DFT results

At the PBEsol level, Mn3 Na1 O6 (C2/m) shows a calculated energy gap of 0.00 eV.

According to PBEsol, Al1 Ca1 Mg1 Pt2(100) (I-4m2) (8.2 Å film) has a calculated energy gap of 0.00 eV.

At the HSE06 level, Cu4 Pt1(001) (I4/m) (3.7 Å film) shows a calculated energy gap of 0.00 eV.

According to HSE06, Ni4 P2 Sr1(001) (P42/mnm) (8.7 Å film) has a calculated energy gap of 0.00 eV.

According to TASK, ordered GaSe0.5S0.5 (Cm) has a calculated energy gap of 2.37 eV.

At the HSE06 level, Ba1 P2 Rh1 Ru1(100) (I-4m2) (5.9 Å film) shows a calculated energy gap of 0.00 eV.

At the r2SCAN+SOC level, the (110) surface of TiTaWAl (F-43m) (6.7 Å film) shows a calculated energy gap of 0.00 eV.

According to HSE06, Au1 Cu2 S4 Sb1 (Fmm2) (remark: doubtful) has a calculated energy gap of 0.35 eV.

According to HSE06, Fe1 Ni2 (P-62m) has a calculated energy gap of 0.00 eV.

At the PBEsol level, Ba2 Cu1 Zn1(11-20) (R3m) (4.5 Å film) shows a calculated energy gap of 0.00 eV.

According to HSE06, the (100) surface of Co2Ni8Zn (C2/m) (6.1 Å film) has a calculated energy gap of 0.00 eV.

According to r2SCAN+rVV10, F4 Fe1 Mg1(001) (C2/c) (7.1 Å film) has a calculated energy gap of 1.03 eV.